DFT results

PdSiSe in Pca21 | PET-MAD-S 1.6 (machine-learned potential) | lowest zone-center optical phonon frequency (negative if imaginary): 104.8 cm⁻¹
hexagonal Sn₂Ga₃PdCa₃ in P6̄2m | PBEsol | formation enthalpy: -0.62 eV per atom
monoclinic AlY₄SiNO₈ in P2₁/c | r2SCAN | formation enthalpy: -3.46 eV per atom
SrCaAu2In2 in P-3m1 | r2SCAN | crystal density: 8.070 g/cm3 | mean distance to the closest neighbouring atom: 2.992 Å | unit cell dimension a: 4.839 Å | cell parameter along the c axis: 7.623 Å | avg. NN distance at the In site (3 neighbors): 2.794 Å
monoclinic AlAg₂ZnBa₄ in C2 | MACE-MPA-0 (machine-learned potential) | bulk modulus: 19 GPa
tetragonal MnK₂CsSe₄ in I4̄2m, collinear up-up-down state | B1WC | magnetization M: 0.08 μB per atom
Pb2Bi2Se5 in P-3m1 | rev-vdW-DF2 | V/N: 28.6 Å3/atom
tetragonal AlFe₃Ti₂ in P4/mmm, +1% strain applied along the [001] axis | WC | V/N: 12.2 Å3/atom
tetragonal TaGe₂ in I4/mmm | r²SCAN+rVV10 | near-Fermi-level density of states (DOS, window half-width ≈ 0.2 eV): 0.254 states/eV per atom | average Fermi velocity: 8.500 10⁵ m/s | total energy with respect to the P6222 structure: 50.71 meV/atom
tetragonal Al₃Cr in I4/mmm, +1% strain applied along the [001] axis | HSE06 (remark: not the ground state) | magnetization M: 0.68 μB per atom
hexagonal CuBa₂LiP₂ in P6̄m2 | PBE0-1/3 | calculated Eg (direct): 2.393 eV
monoclinic Ni₅Co₂Ru₂ in C2/m | PBEsol+DMFT | largest persistent d-electron local moment in the paramagnet: 0.641 μB | largest instantaneous d-electron local moment: 1.593 μB | mass enhancement factor: 1.782
Mo2SSeTe2 in P3m1 | LDA | calculated Eg (direct): 0.961 eV
trigonal HgCdSTe in P3m1, +0.5% equibiaxial strain in (112̄0) | PBEsol (remark: without LO-TO splitting) | highest optical phonon frequency at Γ: 239 cm⁻¹
tetragonal SnC in P4̄m2 | LDA+SOC | near-Fermi-level density of states (DOS, window half-width ≈ 0.2 eV): 0.356 states/eV per atom
orthorhombic NiIrMnV in Pmmm | LDA | near-Fermi-level density of states (DOS, window half-width ≈ 0.2 eV): 0.705 states/eV per atom | average Fermi velocity: 3.628 10⁵ m/s | near-EF spin polarization: -5.13 % | G_Hill: 161.0 GPa | Hill-averaged Young's modulus: 405.6 GPa | maximum spin magnetic moment on a single atom: 1.297 μB
monoclinic CaS₂ in C2/c | TM (remark: doubtful) | conduction-band effective mass: 0.35 m_0
tetragonal PdZrGe₂ in P4/nmm, using the ZrCoGe₂ cell parameters | PBEsol | near-Fermi-level density of states (DOS, window half-width ≈ 0.2 eV): 0.466 states/eV per atom
trigonal W₃S₂Se₂Te₂ in P3m1, ordered, space group P3m1, 8% unlike pairs | r²SCAN+D3(BJ) | V/N: 21.7 Å3/atom
orthorhombic B₃AlP₃As in Pmm2 | PBEsol | lowest zone-center optical phonon frequency (negative if imaginary): 96.39 cm⁻¹
triclinic BiAs₇O₁₂ in P1 | TASK (remark: doubtful) | hole effective mass mh* harmonically averaged over directions: 2.603 m_0
SrFe2Ga5 in Immm | PET-OMat-S (machine-learned potential) | lowest zone-center optical phonon frequency (negative if imaginary): 15.87 cm⁻¹
orthorhombic Be₂C₃ in Pnnm | PBEsol | hole effective mass mh* harmonically averaged over directions: 0.921 m_0
tetragonal Cu₂NiTi in P4/nmm | EAM (force field) (remark: doubtful: it relaxed to a cell whose proportions differ from the given one's by over 8%) | lowest zone-center optical phonon frequency (negative if imaginary): 91.85 cm⁻¹